r2SCAN+U gives the (011) surface of MnV2O5 [Cmcm] (on: anion) an adsorption energy of H on an anion of -0.64 eV. the study of a defect (r2SCAN, against HSE06's band edges, with one trapped carrier's self-interaction removed) gives a substitutional strontium impurity at the tin site in ZrSnO4 (zirconium tin oxide) [Cmmm] a defect's formation energy in mid-gap, under the growth that favours it of 2.87 eV. DFT-r2SCAN gives a neutral molybdenum vacancy in GdMoO5 (gadolinium molybdenum oxide) [P2_1/c] a change of the net moment by a vacancy of 2 μB. r2SCAN+rVV10 gives the (101) surface of Cs2HgF4 (cesium mercury fluoride) [I4/mmm] a surface energy of 0.4 J/m2. DFT-r2SCAN predicts that an iron interstitial in orthorhombic indium molybdate has a binding energy of one added Fe atom of -1.96 eV, a volume that one added Fe atom takes up of -30.7 Å³ and a change of the cell's net moment with one Fe atom added of 4 μB. DFT-r2SCAN gives CaMnFeGe2 [P4/nmm] a surface energy of the lowest termination of the easiest face of 0.65 J/m² and a work function of the lowest termination of the easiest face of 2.24 eV. DFT-r2SCAN predicts that the Ir-Hg-In compound IrHgIn3 [Pm-3m] has a volume of 28 Å³/atom. DFT-r2SCAN predicts that Ni13Ga9 [C2/m] has a formation energy of -0.4 eV/atom. DFT-r2SCAN predicts that Dy2Pt9Ge3 (dysprosium platinum germanide) [C2/c] (remark: 4f moments left out) has a magnetic moment of 0.0 μB/atom. the study of adsorption in BEEF-vdW (on RPBE's structures) gives the (132) surface of Ho2Ni3Ga5 [Cmc21] a spread of the adsorption energy of H over BEEF-vdW's ensemble of 0.09 eV, a spread of the adsorption energy of CO over BEEF-vdW's ensemble of 0.11 eV and a spread of the adsorption energy of H less that of CO over BEEF-vdW's ensemble of 0.09 eV. DFT-r2SCAN gives the (100) β-sodium diuranate surface (remark: may be polar) a surface energy of 1.4 J/m2. DFT-r2SCAN gives NbBO4 [I4_1/amd] a formation energy of -2.8 eV/atom. DFT-r2SCAN gives the Sc-Re-Al compound ScReAl [Imma] a density of 8.35 g/cm³, an energy above competing phases of 18 meV/atom, a cohesive energy of 5.52 eV/atom and a states at Fermi level of 0.68 per eV per atom. r2SCAN+rVV10 predicts that the (113) LiReO2F4 surface [P-42_1m] has a surface energy of 0.2 J/m2. r2SCAN+rVV10 gives Ruddlesden-Popper Sr2ZrO4 [I4/mmm] a volume of 15 Å³/atom. DFT-r2SCAN predicts that the (001) surface of Ti-W-In compound Ti2WIn [P4/mmm] has a surface energy of 1.6 J/m2. r2SCAN0 predicts that Na6Mo10O33 (sodium molybdenum oxide) [P-1] has a magnetic moment of 0.0 μB/atom. DFT-r2SCAN predicts that NaHf2N3 [Cmcm] has a volume of 14 Å³/atom. r2SCAN+rVV10 predicts that alpha-strontium cyanamide [Pnma] has a calculated band gap of 4.0 eV. r2SCAN+rVV10 gives the (010) surface of Pr2InTe (praseodymium indium telluride) [Cmcm] a surface energy of 0.5 J/m2. DFT-r2SCAN predicts that Sc2NbN3 (scandium niobium nitride) [I4/mmm] has a density of 5.65 g/cm³, an energy above competing phases of 102 meV/atom, a cohesive energy of 6.68 eV/atom and a states at Fermi level of 0.27 per eV per atom. DFT-r2SCAN gives MgTeO4 [P2_1/c] a density of 5.36 g/cm³, an energy above competing phases of -53 meV/atom and a cohesive energy of 4.33 eV/atom. r2SCANh gives NaAg7B24O40 [P1] a volume of 9 Å³/atom. DFT-HSE06 predicts that the La-Au-Sn compound La2Au6Sn [P-3m1] has a calculated band gap of 0.0 eV.